Computed values

SiS2 (silicon(IV) sulfide) [#14] was studied in PBE+D3 (remark: doubtful: it includes the strain energy of another functional's geometry), where its relative energy vs. the Ibam polymorph equals 0.980 meV atom⁻¹.